Computed values

## MgGeSn2O6 (R3, No. 146), indium replacing tin (site 1 of 2), 1-in-8 replacement
r2SCAN meta-GGA results
theoretical widest gap in the density of states around EF: 1.892 eV
theoretical HOMO-LUMO energy gap ΔEHL: 0.000 eV

## MgGaAlO4 (magnesium gallium aluminum oxide) (C2/m, No. 12)
revPBE0 results
theoretical widest gap in the density of states around EF: 6.286 eV
theoretical HOMO-LUMO energy gap ΔEHL: 6.286 eV